DFT results

Cs5NbS4Br2 [Amm2] by r²SCAN+rVV10 => me*[001] 1.1 m_0, effective mass of electrons along the crystallographic b axis 2.7 m_0, electron effective mass along [100] 7.5 m_0
ZnB12H12 [P-1] by r²SCAN+rVV10 => calculated E_gap 4.74 eV
LaMg2AuIn [I4mm] by r²SCAN => per-atom electron population of the occupied In(5s) states 1.4, DOS-weighted average of E − EF over occupied In 5s states -5.57 eV, per-atom electron population of the occupied In(5p) states 3.0, DOS-weighted average of E − EF over occupied In 5p states -1.70 eV
Sc2N [P63mc] by r²SCAN => reflectance at a wavelength of 450 nm 27 %, reflectance at a wavelength of 550 nm 33 %, reflectance at a wavelength of 633 nm 36 %, reflectance at a wavelength of 650 nm 40 %
Ca2Mg2Zn [C2/c] by r²SCAN => calculated E_gap 0.00 eV
PbHgCl4 [C2/c] by r²SCAN+rVV10 => mean Bader charge on lead atoms 1.38 e, mean Bader charge on mercury atoms 0.95 e, mean Bader charge on chlorine atoms -0.58 e
SrMg5Au2 [Immm] by r²SCAN => D(EF) with spin-orbit interaction 0.47 per eV per atom
PbBi2Te2Se2 [R-3m] by r²SCAN+rVV10 => volume 31.9 A^3/atom
TaPd2Ag [P4/mmm] by r²SCAN => position of the reflectivity dip 440 nm, reflectivity at the dip 45 %
C10H8N2O4S [P-1] by r²SCAN+rVV10 => mean Bader charge on carbon atoms 0.21 e, mean Bader charge on hydrogen atoms 0.25 e, mean Bader charge on oxygen atoms -1.39 e, mean Bader charge on nitrogen atoms -1.27 e, mean Bader charge on sulfur atoms 4.03 e
BaPt2CuZn4 [R-3m] by r²SCAN => E_form -0.43 eV/atom
KPd2Sb2 [C2/m] by r²SCAN+rVV10 => product of resistivity and electron mean free path along the least favourable axis 25.5 ×10⁻¹⁶ Ω m²
Fe2Rh3Pt2 [Cmmm] by r²SCAN => plasma frequency ωp 5.54 eV, root-mean-square Fermi velocity 4.21 ×10⁵ m/s, λ × ρ0 7.71 ×10⁻¹⁶ Ω m², minimum plasma energy ħω_p 2.38 eV, largest intraband plasma frequency 6.67 eV, ρλ product along the best axis 5.57 ×10⁻¹⁶ Ω m²
KNiVO4·H2O [Pmn21] by r²SCAN+U => electron effective mass m* 18.00 m_0
Ba2MgZn4Al3 [P-4m2] by r²SCAN => plasma frequency ωp 4.50 eV, root-mean-square Fermi velocity 6.51 ×10⁵ m/s, λ × ρ0 16.5 ×10⁻¹⁶ Ω m², minimum plasma energy ħω_p 4.16 eV, largest intraband plasma frequency 4.66 eV, ρλ product along the best axis 15.0 ×10⁻¹⁶ Ω m²
V5Ru4Rh [P4/mmm] by r²SCAN => real relative permittivity (n² − k²) at 633 nm 2.5, imaginary relative permittivity (2nk) at 633 nm 31
C10H20F2N2O2Si2 [P21/c] by HSE => calculated minimum direct energy gap 6.32 eV, calculated E_gap with SO coupling 6.25 eV
Co3Zn5 [Cmmm] by r²SCAN => electronic DOS at the Fermi energy 0.29 per eV per atom
MgCu2Zn9 [P6/mmm] by r²SCAN => calculated E_gap 0.00 eV
Ba5Au2Sb [I4/mcm] by r²SCAN => nearest-neighbour spacing d(Au–Au) 3.25 angstrom, nearest-neighbour bond length d(Ba–Au) 3.39 angstrom, nearest-neighbour bond length d(Ba–Sb) 3.74 angstrom
CaYbInSe4 [Pnma] by r²SCAN+rVV10 => average Bader volume of Ca 14.1 Å3, average Bader volume of Yb 15.4 Å3, average Bader volume of In 21.1 Å3, average Bader volume of Se 37.8 Å3
double perovskite NaSm2IrO6 by r²SCAN shifted to the HSE06 gap => n(0) 2.45, electronic contribution to the dielectric constant 6.01, index of refraction n for 589 nm light 1.96, long-wavelength birefringence 0.378, 589 nm birefringence 1.765, photon energy hν at the 1 per micron onset of direct absorption 1.52 eV
Cs2Cu2PaSe4 [C2/m] by HSE => calculated E_gap 1.69 eV
GdCuW2O8 [P-1] by r²SCAN => elastic stiffness constant C44 45.8 GPa, elastic stiffness constant C55 51.9 GPa, elastic stiffness constant C66 53.3 GPa, elastic stiffness constant C14 -1.3 GPa, elastic stiffness constant C15 16.1 GPa, elastic stiffness constant C16 -2.0 GPa